r2SCAN+rVV10 predicts that the reaction N-H* + Ru(EtCp)(dmpd) → N-Ru(EtCp)* + Hdmpd (Ru(EtCp)(dmpd) = (2,4-dimethylpentadienyl)(ethylcyclopentadienyl)ruthenium) at a full inhibitor layer of acetylacetone (enol) (bound by Hacac + NH2* → C5H7O2* + NH3; 3.4 per nm²), less one molecule per cell, on amorphous Si3N4 with 4.3 NH2 and 4.3 NH per 100 Å² of surface (lateral cell area: 1.16 nm²) (remark: not checked against measurements; a higher saddle may lie on the way; from a constrained structure, not a true saddle; its edge-sharing tetrahedra may be unusually reactive; one patch of a glass that a learned potential made; the constraint may raise the top; the slab has a lower form) has a ΔE‡ relative to the separated reactants of 2.04 eV and a transition-state energy difference between the inhibited and uninhibited surfaces (inhibited − uninhibited, each at its best site) of 1.73 eV.

optB88-vdW//r2SCAN+rVV10 predicts that the reaction O-H* + MoF6 → O-MoF5* + HF at a full inhibitor layer of ethanol (bound by EtOH + OH* → C2H5O* + H2O; 3.4 per nm²), less one molecule per cell, on amorphous SiO2 with 4.1 OH per nm² (1.45 nm² cell) (remark: not checked against measurements; one patch of a glass that a learned potential made; the slab has a lower form) has a ΔE‡ relative to the separated reactants of 0.31 eV, an ETS − EIS, with the adsorbed state as initial state (IS) of 0.74 eV, an adsorbed-product state energy with respect to the isolated reactants of 0.21 eV and a reaction energy including product desorption, relative to the separated reactants of -0.12 eV.

ωB97M-V//r2SCAN+rVV10 predicts that the reaction O-H* + Hf(NMe2)4 → O-Hf(NMe2)3* + HNMe2 (with further changes of bonds; Hf(NMe2)4 = tetrakis(dimethylamido)hafnium) on amorphous Si2N2O surface model with NH2, OH and NH groups at respective areal densities of 1.7, 3.4 and 3.4 nm⁻² (lateral cell area: 1.18 nm²) (remark: r2SCAN+rVV10 missed its lab check on barriers; its edge-sharing tetrahedra may be unusually reactive; one patch of a glass that a learned potential made; the slab has a lower form) has a ΔE‡ relative to the separated reactants of -1.70 eV and a highest energy barrier from a minimum lying on the path itself of 0.19 eV.

r2SCAN on r2SCAN+rVV10 geometries gives the reaction P=O + NH3 → P(NH2)-OH of one molecule with one P=O bond in BPSG with an atomic ratio B:P:Si = 3:2:14 (modeled as Si28B6P4O75) (for a typical P=O bond of 1.45 Å, d(P–O) = 1.45, 1.56, 1.56, 1.58 Å at the attacked P, doubly bonded O coordinated to 1 P) (remark: barely checked against measurements; the glass is a bond-switching model; probably about 0.2 eV too low, to judge by coupled cluster on molecules) an E(TS) − E(free molecule) − E(empty glass) of 1.71 eV.